compound; case; functional; remark; base-10 logarithm of the uptake rate on Cu(111) relative to Si3N4 at 150 °C; base-10 logarithm of the uptake rate on Cu(111) relative to Si3N4 at 250 °C; base-10 logarithm of the uptake rate on Cu(111) relative to Si3N4 at 350 °C
bare Cu(111) vs. amorphous Si3N4, NH2 and NH densities 4.3 and 4.3 nm⁻²; "initial uptake of tetrakis(tert-butoxo)hafnium after the inhibitor acetic acid (100 Pa; a layer with a one-molecule gap in each cell wherever it stays), at 10 Pa precursor"; transition-state theory on optB88-vdW//r²SCAN+rVV10 (no better than guessing on published processes); "r2SCAN+rVV10 missed its lab check on sticking probabilities; first steps on ideal surfaces, not a film's selectivity; one patch of a glass that a learned potential made; the slab has a lower form; this approach missed its lab check on selectivity; uptake on Cu(111) is rough"; -0.6; -0.1; 0.3